Calculated properties

Zn$_2$HgMgS$_4$ in I$\bar{4}$2m by WC → ΔH$_f$ -0.81 eV/atom